{"formula": "amorphous Si₃N₄ film surface with NH₂ and NH site densities of 4.3 and 4.3 nm⁻², respectively", "case": "reaction Ru(dmbd)(CO)3 → RuC9H10O3(NH2)* (in which the surface's Si-N bond parts, with what it took from the surface in brackets; Ru(dmbd)(CO)3 = tricarbonyl(2,3-dimethylbutadiene)ruthenium) at a full inhibitor layer of butanal (bound by butanal → C4H8O*; 0.9 per nm²), 1.16 nm² cell, gas at 10 Pa", "xc": "transition-state theory on rev-vdW-DF2//r2SCAN+rVV10", "remark": "not checked against measurements; its edge-sharing tetrahedra may be unusually reactive; one patch of a glass that a learned potential made; the product can fall back, so it assumes a further step that takes 1 s; the slab has a lower form; with estimated vibrations", "log10 of the net rate per site in s⁻¹ at 150 °C, for this reaction in the absence of competing ones": -18.5, "log10 of the net rate per site in s⁻¹ at 250 °C, for this reaction in the absence of competing ones": -18.1, "log10 of the net rate per site in s⁻¹ at 350 °C, for this reaction in the absence of competing ones": -17.8}
{"formula": "amorphous SiO₂ with 4.1 OH/nm²", "case": "reaction O-H* + Ru(dmbd)(CO)3 → O-Ru(CO)3(dmbd·H)* (Ru(dmbd)(CO)3 = tricarbonyl(2,3-dimethylbutadiene)ruthenium) at a full inhibitor layer of (dimethylamino)trimethylsilane (bound by SiMe3(NMe2) + H* → SiC3H9* + C2H7N; 2.8 per nm²), 1.45 nm² cell, gas at 10 Pa", "xc": "transition-state theory on optB88-vdW//r2SCAN+rVV10", "remark": "not checked against measurements; a higher saddle may lie on the way; one patch of a glass that a learned potential made; the slab has a lower form; with estimated vibrations", "log10 of the net rate per site in s⁻¹ at 150 °C, for this reaction in the absence of competing ones": -38.2, "log10 of the net rate per site in s⁻¹ at 250 °C, for this reaction in the absence of competing ones": -31.6, "log10 of the net rate per site in s⁻¹ at 350 °C, for this reaction in the absence of competing ones": -27.1}